First-principles data

Crystal, Symmetry, Method, Shear modulus G [GPa], Elastic modulus [GPa], Poisson ratio (ν), Mass density [g/cm3], Bulk modulus [GPa], Universal elastic anisotropy (AU)
Ti3Fe8Sn, "R3m, rhombohedral", DFT (r2SCAN), 85.4, 212, 0.24, 7.21, 139, 0.21
SrPd2Ga2, "I4/mmm, tetragonal", DFT (r2SCAN), 18.6, 51.9, 0.39, 7.21, 81.0, 1.7
Ba3Fe2NbO9, "P-3m1, trigonal", r2SCAN+U, 84.6, 215, 0.27, 6.44, 158, 0.61
AgZnCrF6, "P-31c, trigonal", r2SCAN+U, 16.9, 46.3, 0.36, 4.57, 49.3, 1.2